1. Ni2TlS2 in I4/mmm: DFT (PBEsol) mass per unit volume 7.40 g/cm3, energy above the convex hull of competing phases 46 meV/atom, DOS at EF 0.86 per eV per atom
2. Nb3Ge in P42/n, no spin: DFT (r2SCAN) mass per unit volume 8.34 g/cm3, cohesive energy 6.17 eV atom⁻¹, DOS at EF 0.602 per eV per atom [expt.: Nb3Ge (β-W type, Pm-3n): density = 8.47 g/cm³ (X-ray density)]
3. Cr3FeMn2O8 in R-3m: r²SCAN+U mass per unit volume 4.91 g/cm3, energy above the convex hull of competing phases 3 meV/atom
4. Ga2AgNaO4 in I-4: DFT (r2SCAN) mass per unit volume 5.24 g/cm3, energy above the convex hull of competing phases 49 meV/atom, cohesive energy 4.32 eV atom⁻¹